crystal & theory & remark & activation barrier from the adsorbed reactant [eV] \\
\hline
cleavage of hydrogen from surface-bound CH3C(CH3)N, with CH3C(CH2)N and H both staying adsorbed, on NiSi2(111) terminated by silicon & r²SCAN+rVV10//rev-vdW-DF2 & the same calculation in rev-vdW-DF2 missed its lab check & 1.20 \\